We ran r²SCAN on LaCr₂Si₂C [P4/mmm] and found that its width of the hyperbolic range of photon energy is 0.00 eV, its chroma C* is 2, its lightness L* is 74.6, its redness a* is 0.00, its yellowness b* is 1 and its least plasma energy over polarisations is 2.09 eV.
When Zr₃GaC₄ [Pm3̄m] is calculated with r²SCAN, the width of the hyperbolic range of photon energy is 0.00 eV, the chroma C* is 3, the lightness L* is 74, the redness a* is 1, the yellowness b* is -3 and the least plasma energy over polarisations is 4.82 eV.
We ran r²SCAN on Fe2MnAl [I4/mmm] and found that its width of the hyperbolic range of photon energy is 0.00 eV, its chroma C* is 5, its lightness L* is 79.3, its redness a* is 5, its yellowness b* is -1 and its least plasma energy over polarisations is 1.74 eV.
We ran r²SCAN on Hg₈In [I4/mmm] and found that its width of the hyperbolic range of photon energy is 0.00 eV, its chroma C* is 5, its lightness L* is 86, its redness a* is -2, its yellowness b* is -5 and its least plasma energy over polarisations is 6.80 eV.
We ran r²SCAN on RhBiSb [P2₁/c] and found that its width of the hyperbolic range of photon energy is 0.00 eV, its chroma C* is 2, its lightness L* is 79, its redness a* is -1, its yellowness b* is -2 and its share of sunlight that a flat surface absorbs is 45 %.
When Na₂ZnGe [Cmcm] is calculated with r²SCAN, the width of the hyperbolic range of photon energy is 0.00 eV, the chroma C* is 4, the lightness L* is 77, the redness a* is -3, the yellowness b* is -2 and the share of sunlight that a flat surface absorbs is 56 %.
When Sc3Co2Ge3 [Cmcm] is calculated with r2SCAN+rVV10, the width of the hyperbolic range of photon energy is 0.00 eV, the chroma C* is 4, the lightness L* is 73, the redness a* is 4, the yellowness b* is 2 and the least plasma energy over polarisations is 1.10 eV.
When Hf2Sn [P63/mmc] is calculated with r2SCAN+rVV10, the width of the hyperbolic range of photon energy is 0.00 eV, the chroma C* is 4, the lightness L* is 77, the redness a* is 1, the yellowness b* is 4 and the least plasma energy over polarisations is 2.10 eV.
When Co₉Ge₄B₂ [I4̄2m] is calculated with r²SCAN, the width of the hyperbolic range of photon energy is 0.00 eV, the chroma C* is 6, the lightness L* is 77, the redness a* is 0.00, the yellowness b* is 6 and the least plasma energy over polarisations is 2.00 eV.
When Fe2Co3 [I4/mmm] is calculated with r²SCAN, the width of the hyperbolic range of photon energy is 0.00 eV, the chroma C* is 4, the lightness L* is 75, the redness a* is 3, the yellowness b* is -2 and the least plasma energy over polarisations is 6.75 eV.
When DyNiAl [P6̄2m] is calculated with r²SCAN, the width of the hyperbolic range of photon energy is 0.00 eV, the chroma C* is 2, the lightness L* is 79, the redness a* is -2, the yellowness b* is -1 and the least plasma energy over polarisations is 2.98 eV.
We ran r2SCAN+rVV10 on Ba₄SnSb [I4mm] and found that its width of the hyperbolic range of photon energy is 0.00 eV, its chroma C* is 6, its lightness L* is 64.4, its redness a* is 5, its yellowness b* is -3 and its least plasma energy over polarisations is 0.63 eV.